First-principles data

tBuNH2 adsorbed on Ru(0001), with a quarter layer of O in hcp hollows (2×2), 0.99 intact molecules per nm² by vdW-DF2 -> shortest bond from adsorbate N to surface Ru 2.38 Å